Simulation summary

* In4N2PSb (P3m1), -3% biaxial strain in the (0001) plane: DFT (LDA) (remark: without LO-TO splitting) highest-frequency Γ mode without LO–TO splitting 505 cm⁻¹
* monoclinic TaNbTiSi6 (P2): PET-MAD-S 1.6 (machine-learned potential) (remark: without LO-TO splitting) highest-frequency Γ mode without LO–TO splitting 385 cm⁻¹
* GeO2 (Ibam), at 6 GPa: r²SCAN+D3(BJ) (remark: without LO-TO splitting) highest-frequency Γ mode without LO–TO splitting 834 cm⁻¹ [experiment: GeO2 (rutile, P42/mnm) at ambient pressure: highest zone-centre phonon = 870 cm⁻¹ (single crystal, B2g, Raman)]
* monoclinic elemental selenium (Se) (C2/m): HSE06+D3(BJ) (remark: without LO-TO splitting) highest-frequency Γ mode without LO–TO splitting 406 cm⁻¹ [experiment: Se (trigonal, P3121): highest zone-centre phonon = 29.5 meV (A1 mode, Raman)]
* tetragonal TaAu (P4/mmm): hybrid DFT (HSE06) (remark: without LO-TO splitting) highest-frequency Γ mode without LO–TO splitting 146 cm⁻¹
* monoclinic CsAlSe3 (Cc), +1.6% isotropic strain within the (001) plane: DFT (r2SCAN) (remark: without LO-TO splitting) highest-frequency Γ mode without LO–TO splitting 404 cm⁻¹
* Sr3SSe2 (P-3m1), +0.5% uniaxial strain along [1-100]: PET-MAD-S 1.6 (machine-learned potential) (remark: without LO-TO splitting) highest-frequency Γ mode without LO–TO splitting 243 cm⁻¹
* rhombohedral dipalladium silicide (Pd2Si) (R-3m): DFT (PBEsol) (remark: without LO-TO splitting) highest-frequency Γ mode without LO–TO splitting 324 cm⁻¹